{"formula": "Pd3Au3Cu2", "sg": "Immm", "case": "(100) surface, 7.8 Å film", "xc": "rev-vdW-DF2", "D(E) averaged from about 0.2 eV below to about 0.2 eV above EF [states/eV per atom]": 0.514}
{"formula": "scandium platinum copper germanide Sc₃Pt₃CuGe₂", "sg": "P31m, no. 157", "case": "Y dopant on a Sc site, 1 in 9", "xc": "GGA-PBEsol", "substitution energy E_sub [eV]": 0.04}
{"formula": "Pt9Sn2Sb", "sg": "P4/mmm", "case": "Fe substituting for Pt (site 2 of 4), 1 in 18", "xc": "GGA-PBEsol", "D(E) averaged from about 0.4 eV below to about 0.4 eV above EF [states/eV per atom]": 0.565, "DOS spin polarization near EF [%]": -17.78, "total spin magnetic moment of the cell [μ_B]": 2.01, "maximum local spin moment [μ_B]": 2.525}
{"formula": "Ca3Ir2Ga", "sg": "R-3c", "case": "Ge substituting for Ga, 1 in 4", "xc": "MS1", "remark": "doubtful: it includes the strain energy of another functional's geometry", "substitution energy E_sub [eV]": -0.40}
{"formula": "V₂CS", "sg": "R-3m, no. 166", "case": "P dopant on a S site, 1 in 7", "xc": "DFT-LDA", "D(E) averaged from about 0.4 eV below to about 0.4 eV above EF [states/eV per atom]": 0.672}
{"formula": "Ba3MgCd3Au4", "sg": "Cm", "xc": "SevenNet-0 (machine-learned potential)", "formation enthalpy [eV/atom]": -0.60}
{"formula": "iron cobalt aluminum carbide FeCo₂AlC", "sg": "P2/m, no. 10", "case": "Mo dopant on a Fe site, 1 in 6", "xc": "GGA-PBEsol", "substitution energy E_sub [eV]": 1.06}
{"formula": "B₄AlSbP₂As₂", "sg": "Imm2, no. 44", "xc": "BEEF-vdW", "remark": "doubtful: the cell and its end members may not have kept one structure", "formation energy referenced to the Imm2 phases of B₄AlP₃As₂ and B₄AlSb₃As₂ [meV atom⁻¹]": 23.12}
{"formula": "intermetallic Fe₅Co₆Al", "case": "(001) thin film, about 12 Å thick ({110} on the underlying cubic axes), with Ir for the outermost Co", "xc": "HSE", "computed energy gap [eV]": 0.00}
{"formula": "Sc4Co2Cu", "sg": "R-3m", "case": "(0001) surface, 14.1 Å film", "xc": "HISS", "remark": "doubtful: it includes the strain energy of another functional's geometry", "surface energy per unit area [J/m2]": 1.21}
{"formula": "titanium molybdenum telluride TiMo₃Te₈", "sg": "P-6m2, no. 187", "case": "neutral Te vacancy (site 1 of 4), 36-atom cell", "xc": "DFT-LDA", "D(E) averaged from about 0.4 eV below to about 0.4 eV above EF [states/eV per atom]": 0.409}
{"formula": "MgPdGa", "sg": "P-62m", "case": "(10-10) surface, 21.3 Å film", "xc": "GGA-PBEsol", "work function Φ [eV]": 4.31}
{"formula": "intermetallic Nb₄VSn₂ (0001)", "sg": "R-3m, no. 166", "case": "13.1 Å film", "xc": "GGA-PBEsol", "magnetic moment per atom [μB per atom]": 0.00}
{"formula": "intermetallic WMo₃Ru₄ (11-20)", "sg": "P-6m2, no. 187", "case": "6.9 Å film", "xc": "r2SCAN+SOC", "remark": "doubtful", "D(E) averaged from about 0.2 eV below to about 0.2 eV above EF [states/eV per atom]": 1.105}
{"formula": "Pt3PdS8", "sg": "R-3m", "case": "sheet, 1 layer", "xc": "DFT-LDA", "computed energy gap [eV]": 1.24}
{"formula": "Fe8Al2Si", "sg": "C2/m", "xc": "r²SCAN", "remark": "doubtful: it includes the strain energy of another functional's geometry", "formation enthalpy [eV/atom]": -0.11}
{"formula": "intermetallic Zr₆GaBi₂ (10-10)", "sg": "P-62m, no. 189", "case": "19.9 Å film", "xc": "optPBE-vdW", "computed energy gap [eV]": 0.00}
{"formula": "Ti₂PBi", "sg": "P6₃/mmc, no. 194", "xc": "r²SCAN", "D(E) averaged from about 0.4 eV below to about 0.4 eV above EF [states/eV per atom]": 0.506}
{"formula": "HgB4O7", "sg": "Pmn21", "case": "neutral Hg vacancy, 48-atom cell", "xc": "r²SCAN", "mean outward NN displacement Δr around the defect [Å]": 0.088, "displacement d_max of the most displaced host atom [Å]": 0.175}
{"formula": "intermetallic ZrRh", "sg": "Cmcm, no. 63", "xc": "DFT-LDA", "D(E) averaged from about 0.4 eV below to about 0.4 eV above EF [states/eV per atom]": 0.596}
{"formula": "niobium vanadium phosphide NbVP", "sg": "P31m, no. 157", "case": "W dopant on a vanadium site, 1 in 9", "xc": "r2SCAN-L", "remark": "doubtful: it includes the strain energy of another functional's geometry", "substitution energy E_sub [eV]": 1.06}
{"formula": "zirconium copper silicide Zr₂CuSi₄", "sg": "Cmcm, no. 63", "case": "Hf dopant on a Zr site (10-fold site), 25% Hf", "xc": "GGA-PBEsol", "D(E) averaged from about 0.4 eV below to about 0.4 eV above EF [states/eV per atom]": 0.274}
{"formula": "TiNa₂TeO₆ (11-20)", "sg": "R-3, no. 148", "case": "5.4 Å film", "xc": "HISS", "computed energy gap [eV]": 5.03}
{"formula": "titanium tungsten nitride TiW₃N₄", "sg": "Imm2, no. 44", "case": "(100) slab, 5.7 Å film", "xc": "r2SCAN+D3(BJ)", "computed energy gap [eV]": 0.00}